{"compound": "W_In defect near the interface between amorphous Al₂O₃ and the amorphous In₃GaZn₂O₈ beneath it", "system": "d_int = 0.3 Å (in a-In₃GaZn₂O₈, from interface #1)", "method": "r2SCAN", "remark": "one site in one model; shallow levels aren't counted", "equilibrium charge state over the entire bandgap of amorphous In₃GaZn₂O₈ [e]": 3}
{"compound": "oxygen vacancy near the a-HfO₂/a-In₃GaZn₂O₈ interface", "system": "z = 3.4 Å into a-HfO₂ (z = 0 at interface 2), bonding neighbors: 4 Hf", "method": "HSE06", "remark": "one site in one model; shallow levels aren't counted; a lower structure may be missing", "equilibrium charge state over the entire bandgap of amorphous In₃GaZn₂O₈ [e]": 2}